low-density amorphous InGaZnO4 (4.75 g/cm³), O atom (bonded to 1 In, 1 Ga and 1 Zn; 2.72 Å from the defect) at an O vacancy holding one H (charge +1; as H on metal; the missing O was bonded to 2 In and 1 Ga; nearest metals Ga at 1.8 Å, In at 2.3 Å, In at 2.4 Å, Ga at 3.3 Å and Zn at 3.4 Å); LAK on r2SCAN geometries (remark: such values missed their lab check; a learned potential made the glass); electric quadrupole coupling constant C_Q of the O-17 nucleus: 4.62 MHz
monoclinic HfO2 (P21/c), F on O's site next to F on O's site, charge -1, spin 1/2, on the O site with 3 Hf at a mean 2.08 Å and the O site with 3 Hf at a mean 2.08 Å, about C1 symmetry, nucleus: F with 2 Hf at 2.16 to 2.17 Å, 1 F at 2.28 Å and 2 O at 2.44 to 2.47 Å, part of the defect, 2.96 Å from the atom with the most spin; PBEsol on HSE06 geometries (remark: in a test radical the isotropic part was over 25% off the all-electron value); isotropic ¹⁹F hyperfine coupling constant: 24.1 MHz; axial component b of the fluorine-19 hyperfine interaction (A∥ = a_iso + 2b): 5.76 MHz
beta-Ga2O3 (C2/m), interstitial Fe, charge +1, 3 unpaired electrons, no free-carrier scattering, 1e20 defects/cm³; HSE06 (partly with r2SCAN force constants) + T-matrix and Boltzmann transport (remark: the same calculation in r2SCAN missed its lab check on dopants that give free carriers; the defect's scattering is probably a little low; leaves out scattering by the defect's spin or reorientation; the longest shear waves are probably too slow; rough, as an atom is too loosely held to be harmonic); mean defect-induced phonon scattering rate at 1 THz: 0.78 ns⁻¹
rutile-type TiO2 with 1 Ge substituted for Ti per 8 formula units, vanishing stress tensor; HSE06 on r2SCAN+rVV10 geometries (remark: not checked against measurements); excess energy over the rutile end members, 0.875 TiO2 + 0.125 GeO2: 30.7 meV per formula unit
unpassivated Cr2O3(01-12) surface, top Cr atom (originally bonded to 5 O) carrying 2 hfac (the surface has 2 H on its O atoms), 1.32 nm² surface cell; r2SCAN+rVV10 (remark: a state may be metastable; crowded by its periodic images); Bader charge of the Cr atom: 1.88 e; total net charge on the ligands (Bader): -1.56 e; outward atomic displacement of Cr: 1.20 Å; shortest bond distance from the Cr atom to the surface: 1.90 Å; remaining back-bond count of the Cr atom to the surface: 3
LuNi2Ge2 (I4/mmm, tetragonal), geometry optimized at the r²SCAN level; r2SCAN+SOC + Boltzmann transport with a constant relaxation time (remark: the same calculation in r2SCAN missed its lab check on Hall coefficients for a constant mean free path; the mean Hall coefficient's sign depends on the scattering that is assumed); ordinary low-field Hall coefficient RH for B ∥ a at 295 K (negative for electrons): 1.83 ×10⁻¹⁰ m³/C; low-field ordinary Hall coefficient RH at 295 K for B ∥ c: -1.08 ×10⁻¹⁰ m³/C; directionally averaged low-field Hall coefficient R0 at T = 295 K: 0.864 ×10⁻¹⁰ m³/C
B2 MgTl (Pm-3m, cubic), geometry optimized at the r²SCAN level; HSE06 + Boltzmann transport with a constant mean free path (remark: the same calculation in r2SCAN missed its lab check); Hall carrier concentration nH at 295 K (from the magnitude of the mean RH): 9.79 ×10²² cm⁻³; μH/λ at 295 K (mean free path λ in nm): 0.739 cm²/(V s)
sinoite (Si2N2O), complex of Al substituting for Si and a N monovacancy, charge +1, spin 1/2, about C1 symmetry, nucleus: Si with 1 O at 1.59 Å and 2 N at 1.69 Å, 3.12 Å from the atom with the most spin; DD-PBE0 on HSE06 geometries (remark: this charge is never the stable one; not fully relaxed); Voronoi spin population of the atom: 0.278 electrons
gas-phase reaction Mo(N(CH3)2)4 → Mo(CH3NCH2)(N(CH3)2)2 + HN(CH3)2; PBE0-D3(BJ) (remark: not checked against measurements); ΔH_rxn at 298 K: 144.8 kJ/mol; entropy change of the reaction at 298 K and 1 bar: 210 J/(mol K)
gas-phase dissociation CoCp(NH3)⁻ (in loosely held pieces) → Co(NH3) + Cp⁻; ωB97M-V//ωB97X-D3(BJ) (remark: not checked against measurements; a structure keeps a stray imaginary mode; a ground state's spin is unsure; the ion is at best metastable; a dipole-bound anion wouldn't show in this basis); dissociation energy D_0: 1.21 eV
hydroxylated monoclinic ZrO2(-111), with 4.5 bridging OH per nm², C atom (bonded to 2 C and O) of intact adsorbed hexafluoroacetylacetone (enol), coverage 0.75 per nm²; r2SCAN ΔSCF on r2SCAN+rVV10 geometries (remark: its lab check passed, but had no case like this; at best metastable, as a reacted form is lower; a bond of the surface opens); C 1s binding energy (referenced to the vacuum level of the adsorbate-free surface, calibrated to one measured line): 291.94 eV
single gas-phase pair of neutral Sn and Xe atoms, state: lowest found, ratio: interaction energy / unscreened nuclear repulsion energy; scalar-relativistic r2SCAN (remark: not checked against measurements); screening function at an interatomic distance of 2.4 Å: 0.000109; screening function at an interatomic distance of 2.6 Å: 4.58e-05; screening function at an interatomic distance of 2.8 Å: 1.27e-05; screening function at an interatomic distance of 3 Å: -3.22e-06; screening function at an interatomic distance of 3.25 Å: -1.04e-05
the reaction Al(CH3)2Cl2* + RuCl(CO)3* → Ru(CH3)Cl(CO)3* + Al(CH3)Cl2* on Al-terminated RuAl(100); harmonic transition-state theory on rev-vdW-DF2 (remark: this method missed its lab check on barriers); log10 of the forward rate constant in site⁻¹ s⁻¹ at 200 °C and unit coverages: -7.5; log10 of the forward rate constant in site⁻¹ s⁻¹ at 300 °C and unit coverages: -3.8; log10 of the forward rate constant in site⁻¹ s⁻¹ at 400 °C and unit coverages: -1.1; log₁₀(k_−1/s⁻¹), reverse step, per site with θ = 1 for each reacting adsorbate, T = 300 °C: 1.7
Hf0.5Zr0.5O2 in the antipolar Pbca phase with Ge substituting on 3.12% of cation sites and uncompensated V_O on 3.12% of O sites, stress-free, Zr16Hf15GeO62 SQS supercell, one configuration; HSE06 on r2SCAN+rVV10 geometries (remark: not checked against measurements); E_HOMO − E_HOMO(polar Pca2_1 phase), anion-aligned: 0.53 eV; conduction-band-minimum shift from the polar Pca21 phase's value, anion-aligned: -0.07 eV
bare Cu(111), HfCl4 adsorbed on a full inhibitor layer of acetic acid (bound by AcOH → C2H3O2* + ½ H2; 6.7 per nm²), 1.48 nm² cell; optB88-vdW//r2SCAN+rVV10 (remark: not checked against measurements; the inhibitors move aside, over an unknown barrier); molecular adsorption energy (negative if bound): -0.94 eV
the gas-phase dissociative ionization e⁻ + TaCl4(NH2) → TaCl3(NH2)⁺ + Cl + 2 e⁻; ωB97M-V//ωB97X-D3(BJ) (remark: not checked against measurements); thermochemical threshold Eth(0 K): 10.64 eV
bare W(110) slab, Ru atom (bonded to 7 C, and to 3 W of the surface) of intact adsorbed (2,4-dimethylpentadienyl)(ethylcyclopentadienyl)ruthenium, areal coverage of 0.88 per square nanometer; r2SCAN ΔSCF on r2SCAN+rVV10 geometries (remark: not checked against measurements; partly dissociated, with a bond stretched by over 18%; less sure for a transition metal in a compound); core-level Ru 3d5/2 binding-energy shift (relative to Ru bonded to 10 C in gaseous Ru(EtCp)(dmpd), after adding the adsorbate-free surface's work function): -0.62 eV; initial-state part of the Ru 3d5/2 shift (relative to Ru bonded to 10 C in gaseous Ru(EtCp)(dmpd), after adding the adsorbate-free surface's work function): 2.10 eV; final-state (screening) part of the Ru 3d5/2 shift (relative to Ru bonded to 10 C in gaseous Ru(EtCp)(dmpd), after adding the adsorbate-free surface's work function): -2.72 eV
Y,Ga-codoped t-ZrO2 (P42/nmc) with 6.25% Y and 6.25% Ga on the cation sublattice and 3.12% of O sites vacant for charge compensation, stress-free, Zr28Y2Ga2O62 SQS supercell, one configuration; HSE06 (remark: not checked against measurements); smallest of the three pseudocubic lattice parameters: 5.083 Å; intermediate edge length of the pseudocubic cell: 5.122 Å; length of the longest pseudocubic cell edge: 5.125 Å
Mo(110) (clean surface), reaction Hf(NMe2)4 → Hf(NMe2)3* + NMe2* (Hf(NMe2)4 = tetrakis(dimethylamido)hafnium) at a full inhibitor layer of 3-hexyne (bound by hexyne → C6H9* + ½ H2; 3.3 per nm²), 1.54 nm² slab cell, gas phase at 10 Pa; transition-state theory on rev-vdW-DF2//r2SCAN+rVV10 (remark: not checked against measurements; a structure isn't fully relaxed; from a constrained structure, not a true saddle; with estimated vibrations); log10 of the rate constant from the adsorbed state in s⁻¹ at 250 °C: -24.2
single gas-phase pair of neutral He and Pd atoms, state: lowest found, energy reference: free atoms; scalar-relativistic Hartree-Fock (remark: not checked against measurements); V(r = 0.3 Å): 813.5 eV; V(r = 0.35 Å): 563.8 eV; V(r = 0.4 Å): 396.1 eV; V(r = 0.45 Å): 282.6 eV; V(r = 0.5 Å): 205.0 eV; V(r = 0.6 Å): 113.3 eV
CHC/CoSi2(110), Co/Si-terminated surface, surface cell area 1.21 nm²; rev-vdW-DF2; φ (coverage 6.6 nm⁻²): 3.99 eV; Bader net charge per adsorbed species (mean) at 6.6/nm²: -1.23 e
wurtzite-structure GaN with 8.33% of its cation sites occupied by B, (0001) thin film under 0% biaxial strain, one quasirandom Ga44B4N48 supercell, monodomain state; r2SCAN+rVV10 (remark: not checked against measurements); e33: 0.60 C m⁻²; e31: -0.39 C m⁻²; e15: -0.26 C m⁻²; e31,f: -0.53 C m⁻²
Si-H bond cleavage in Si(GeH3)2(OH)-H (SiGe cluster model) by aqueous HF2⁻, explicit solvation by 3 further H2O, 1 mol dm⁻³ etchant, by an associative mechanism; LC-ωPBE-D3(BJ)/SMD//B3LYP-D4 (remark: this method missed its lab check; the change with temperature is unreliable); log10 of the per-bond transition state theory rate in s⁻¹ at 80 °C in 1 M etchant: -0.4
gaseous LaBr2, name: lanthanum dibromide; binary-encounter-Bethe (BEB) theory on Hartree-Fock orbitals with an ωB97M-V threshold (remark: not checked against measurements; Hartree-Fock's electronic state may differ from DFT's); total electron impact ionisation cross-section at 50 eV: 14.5 Å²; total electron impact ionisation cross-section at 70 eV: 14.3 Å²; total electron impact ionisation cross-section at 100 eV: 13.1 Å²; total electron impact ionisation cross-section at 200 eV: 9.66 Å²; total electron impact ionisation cross-section at 500 eV: 5.36 Å²; total electron impact ionisation cross-section at 1000 eV: 3.17 Å²
the gas-phase ligand exchange MoI4 + AlH(CH3)2 → MoHI3 + Al(CH3)2I; ωB97X-D3(BJ); reaction entropy ΔSr (298 K, 1 bar): 24.4 J/(mol K); zero-point vibrational energy contribution to the heat of reaction: 2.1 kJ/mol
reaction 3/2 TiSi2(s) + Si2Cl6(g) → 5 Si(s) + 3/2 TiCl4(g); r2SCAN+rVV10//rev-vdW-DF2 (remark: this method missed its lab check, putting depositions too far uphill); reaction energy from total electronic energies: -0.49 eV; Gibbs free energy of reaction at 200 °C and 1 bar partial pressure of each gas: -0.87 eV; Gibbs free energy of reaction at 300 °C and 1 bar partial pressure of each gas: -0.95 eV; Gibbs free energy of reaction at 400 °C and 1 bar partial pressure of each gas: -1.02 eV
MgO (Fm-3m, cubic), oxygen divacancy, lowest-energy configuration for each charge state; r2SCAN (remark: not checked against measurements); relaxation volume of the defect with charge 0: 4.1 Å^3; biaxial strain coefficient of the defect formation energy ((001) plane, tensile positive), lowest value over all orientations, charge state 0: -61 meV/%; max. slope of formation energy vs. (001) biaxial tensile strain across orientational variants of the defect, charge 0: -56 meV/%; strain derivative of the defect formation energy for uniaxial stress along [110] (tensile strain positive), charge state 0, minimum over defect orientations: -29 meV/%; highest slope of formation energy vs. tensile strain among defect orientations, uniaxial stress along [110], charge 0: -27 meV/%
β-Si3N4(0001) with 6.0 NH2 and 6.0 NH per nm², band of the symmetric N-H stretch of weakly hydrogen-bonded NH2 bonded to Si (4 modes per cell) at the reacting site before the step N-H* + Hf(MeCp)2Me(OMe) → N-Hf(MeCp)2(OMe)* + CH4, 1.5 nm² cell; PBEsol (remark: not checked against measurements; rough, from few k-points); IIR per cell (in-plane, x + y): 1000 km/mol
H:InP(001)-2×2, reaction Zn(C2H5)2(g) + H* → ZnC2H5* + C2H6(g) (exchange with a surface group; the molecule's C atom bonds to the surface group's H atom, and the rest of the molecule stays on the surface) at a surface P atom, one hydrogen atom per dimer, 1.39 nm² surface cell; transition-state theory on RPBE//r2SCAN+rVV10 (remark: not checked against measurements); log10 of the rate in s⁻¹ per unoccupied site for gas-phase reactant at 1 Torr crossing the barrier at 400 °C: -8.1; log10 of the rate in s⁻¹ per unoccupied site for gas-phase reactant at 1 Torr crossing the barrier at 550 °C: -6.4; log10 of the rate in s⁻¹ per unoccupied site for gas-phase reactant at 1 Torr crossing the barrier at 700 °C: -5.2
an O dangling bond (backed by one Si) near the interface of SiO2 on Si(001) (model 2), 3.8 Å into the amorphous SiO2 from interface 2; r2SCAN (remark: one site in one model; shallow levels aren't counted; its depth differs with its charge); single stable charge state over the full range of EF in the Si gap: -1 e
amorphous Al2O3 with 7.2 OH/nm², reaction MoCl5 → MoCl4* + Cl* at a full inhibitor layer of dichlorodimethylsilane (bound by SiMe2Cl2 + H* → SiC2H6Cl* + HCl; 3.6 per nm²), 1.11 nm² slab cell, gas phase at 10 Pa; transition-state theory on optB88-vdW//r2SCAN+rVV10 (remark: not checked against measurements; a surface atom is drawn up, over an unknown barrier; an inhibitor lifts off the surface, over an unknown barrier; from a constrained structure, not a true saddle; includes a rearrangement of the surface; one patch of a glass that a learned potential made; other bonds change too; the final products' energy is unknown; the slab has a lower form; the top may be a constrained point on the way into the layer; with estimated vibrations); common logarithm of the net per-site reaction rate in s⁻¹ at 250 °C, competition from other reactions ignored: -29.8; common logarithm of the net per-site reaction rate in s⁻¹ at 400 °C, competition from other reactions ignored: -23.7; common logarithm of the net per-site reaction rate in s⁻¹ at 550 °C, competition from other reactions ignored: -19.8
In2O3 in the amorphous state, O atom (bonded to 4 In; 3.11 Å from the defect) at an O vacancy (charge 0; the missing O was bonded to 3 In; nearest metals In at 1.9 Å, In at 2.4 Å, In at 3.1 Å, In at 3.7 Å and In at 3.8 Å); HSE06 on r2SCAN geometries (remark: such values missed their lab check; a learned potential made the glass; the structure isn't a minimum in HSE06; it may ionize in a larger cell; includes a lasting rearrangement of the glass); electric quadrupole coupling constant C_Q of the O-17 nucleus: 2.14 MHz